{"formula": "HgBiO₂Cl(130) surface", "sg": "C2/c, #15", "xc": "r²SCAN+D4", "surface energy [J/m2]": 0.37}
{"formula": "Re₂Nb₃HfB₄(011) surface", "sg": "Amm2, #38", "xc": "DFT (r2SCAN)", "surface energy [J/m2]": 3.55}